Computed values

Within WC, WO3 in #113 (under biaxial strain of +1.5% in the (001) plane) is found to have a strain energy of 3.471 meV per atom and a mean in-plane stress (negative in compression) of 2.334 GPa.
Cd2Sn2P3Sb in #5 (under biaxial strain of +4.5% in the (010) plane) was studied in PBEsol, where its strain energy equals 22.51 meV per atom and its mean in-plane stress (negative in compression) equals 2.846 GPa.
Sc3CoIn2 in #123 (+2.4% biaxial (110) strain at constant perpendicular cell length) was studied in PET-OMat-S (machine-learned potential), where its strain energy equals 12.47 meV per atom and its mean in-plane stress (negative in compression) equals 3.858 GPa.
Ag2Al2Se3Te in #5 (under biaxial strain of -1% in the (001) plane) was studied in PET-OMAD-S (machine-learned potential), where its strain energy equals 1.094 meV per atom and its mean in-plane stress (negative in compression) equals -0.675 GPa.
Within r2SCAN+rVV10, Hf2GeS4Se2 in #8 (-1.5% [010] uniaxial strain) is found to have a strain energy of 2.246 meV per atom and a uniaxial stress (tension positive) of -2.065 GPa.
chalcopyrite ZnSnP2 in I-42d (+0.8% biaxial strain in the (100) plane) was studied in PET-OMat-S+D3(BJ) (machine-learned potential), where its strain energy equals 0.941 meV per atom and its mean in-plane stress (negative in compression) equals 0.812 GPa.
hexagonal GeSb4Te7 (+2.4% [1-100] uniaxial strain) was studied in LDA, where its strain energy equals 3.236 meV per atom and its uniaxial stress (tension positive) equals 1.466 GPa.
Within r2SCAN, Lu3CuO6 in #2 (+1% [100] uniaxial strain) is found to have a strain energy of 0.671 meV per atom and a uniaxial stress (tension positive) of 1.753 GPa.
Mg2SiO4 in #164 (under biaxial strain of +3% in the (0001) plane) was studied in r2SCAN+D3(BJ)-ATM, where its strain energy equals 13.51 meV per atom and its mean in-plane stress (negative in compression) equals 6.590 GPa.
Within LDA, B2NP in #31 ([100], [010] shear strain component = +1.8%) is found to have a strain energy of 1.831 meV per atom and a shear stress of 3.871 GPa.
Ti2VMoN2 in Imm2 (-1% uniaxial strain along [001]) was studied in MACE-MPA-0 (machine-learned potential), where its strain energy equals 0.392 meV per atom and its uniaxial stress (tension positive) equals -1.052 GPa.
Within r2SCAN, Ba2LuPO6 in #225 (under biaxial strain of -0.8% in the (001) plane) is found to have a strain energy of 1.634 meV per atom and a mean in-plane stress (negative in compression) of -2.630 GPa.